DFT results

Within DFT-PBEsol, K2PtF4 [I4/mmm] (on the lattice of K2NiF4) is found to have a calculated band gap of 0.00 eV. Ca2SnPbO6 [Fm-3m] (on the lattice of Sr2SnPbO6) was studied in DFT-PBE, where its calculated band gap equals 0.00 eV. Ge1 Si2 Sn1 [No. 115] (-0.5% biaxial strain in the (110) plane) was studied in DFT-r2SCAN, where its calculated band gap equals 0.40 eV. Within GFN1-xTB (tight binding), B7 N8 Sc1 [No. 8] (+1% uniaxial strain along [010]) is found to have a calculated band gap of 0.52 eV. Ca3MgO4 [P4/mmm] was studied in HSE03, where its calculated band gap equals 5.28 eV. Ni1 Ru1 Si4 [No. 166] (at 4 GPa) was studied in DFT-PBEsol, where its calculated band gap equals 0.00 eV. Within LAK, 2H-GaAs (at 2 GPa) is found to have a calculated band gap of 1.24 eV. In experiments on GaAs (sphalerite, F-43m) at ambient pressure, the band gap is 1.42 eV (298 K). MoSeTe [P-3m1] (-2.4% biaxial strain in the (0001) plane) was studied in DFT-PBEsol, where its calculated band gap equals 0.38 eV. Within optB88-vdW, In3GaN4 [P3m1] is found to have a calculated band gap of 0.00 eV. In1 N4 Sc2 Y1 [No. 99] (-1.5% biaxial strain in the (001) plane) was studied in GW (G0W0@PBE), where its calculated band gap equals 1.24 eV. O2 Sn1 Zn1 [No. 99] was studied in HSE06@PBE, where its calculated band gap equals 2.29 eV. CuAu-ordered CuInSe2 (+2% biaxial strain in the (001) plane) was studied in rSCAN, where its calculated band gap equals 0.00 eV. In experiments on unstrained CuInSe2 (phase not stated), the band gap is 1.04 eV (bulk material). S3 Se1 Sn2 [No. 8] (at 1.5 GPa) was studied in HSE06@PBE, where its calculated band gap equals 1.35 eV. An isolated sheet of As1 Sc1 Se2 Te1 (on the lattice of ScSbSe2Te) was studied in DFT-HSE06, where its calculated band gap equals 0.59 eV. rutile TiO2 [No. 136] was studied in TASK, where its calculated band gap equals 2.53 eV. As measured, it has a band gap of 3.03 eV (rutile, direct forbidden). Hg1 S4 Zn3 [No. 6] was studied in HSE06@PBE, where its calculated band gap equals 2.17 eV.